{"compound": "Ga₂SiSe", "space_group": "I4̄2d", "method": "DFT-r2SCAN", "lowest optical phonon at the zone centre (negative if imaginary) [cm⁻¹]": 74.21, "mean lattice thermal conductivity at 300 K [W/(m K)]": 11.72, "lattice thermal conductivity across the c axis at 300 K [W/(m K)]": 11.90, "lattice thermal conductivity along the c axis at 300 K [W/(m K)]": 11.37, "mean lattice thermal conductivity at 300 K with a single isotope of each element [W/(m K)]": 12.03}
{"compound": "K₂HgSiS₄", "space_group": "I4̄2m", "method": "PET-OMat-S (machine-learned potential)", "remark": "doubtful: the cell is unstable against strain in DFT", "elastic constant C11 [GPa]": 31.53, "elastic constant C12 [GPa]": 27.80, "elastic constant C13 [GPa]": 20.88, "elastic constant C33 [GPa]": 64.69, "elastic constant C44 [GPa]": -238.8}
{"compound": "TiZr₄Zn₃", "space_group": "P4/mmm", "method": "DFT-PBEsol", "formation energy [eV/atom]": -0.20}
{"compound": "Bi₂SeSTe", "space_group": "Cm", "method": "r²SCAN0+SOC", "computed band gap [eV]": 1.13}
{"compound": "Pb₄MgSe₅", "space_group": "R3̄m", "method": "PET-OMAD-S (machine-learned potential)", "lowest optical phonon at the zone centre (negative if imaginary) [cm⁻¹]": 32.10}
{"compound": "CaCoMnGe2", "space_group": "I-4m2", "system": "+1.5% biaxial strain in the (001) plane, other dimensions held", "method": "PBEsol+DMFT", "computed band gap [eV]": 0.00}
{"compound": "Ti4SiC2S", "space_group": "P-6m2", "method": "DFT-HSE06", "computed band gap [eV]": 0.00}
{"compound": "HfSi₂C₃", "space_group": "P3m1", "method": "DFT-HSE06", "computed band gap [eV]": 1.83}
{"compound": "chalcopyrite ZnSiP₂", "space_group": "I4̄2d", "method": "DD-r²SCANH", "computed band gap [eV]": 2.01, "measured": "band gap 2.1 eV (chalcopyrite)"}
{"compound": "beta-cristobalite AlPO₄", "space_group": "F4̄3m", "method": "DFT-r2SCAN", "remark": "without LO-TO splitting", "highest zone-center phonon frequency [cm-1]": 1196}
{"compound": "WTa₂S₂Se₄", "space_group": "Cm", "method": "MS0", "remark": "doubtful: the gap is so narrow that the bands may be crossed or inverted", "computed band gap [eV]": 0.09}
{"compound": "NaZnP", "space_group": "P63/mmc", "method": "DFT-r2SCAN", "computed band gap [eV]": 1.69}
{"compound": "ScZnInO₄", "space_group": "Imma", "method": "DFT-PBEsol", "remark": "without LO-TO splitting", "highest zone-center phonon frequency [cm-1]": 599}
{"compound": "LaPdCuZn", "space_group": "R3m", "method": "DFT-PBEsol", "formation energy [eV/atom]": -0.46}
{"compound": "Sr₂Mg₂PdPtSi₄", "space_group": "C222", "system": "under biaxial strain of +2.25% in the (100) plane", "method": "DFT-PBEsol", "volume [Å³/atom]": 19.7}
{"compound": "lonsdaleite Ge", "system": "lonsdaleite-type starting structure", "method": "DFT-HSE06", "computed smallest direct gap [eV]": 0.496}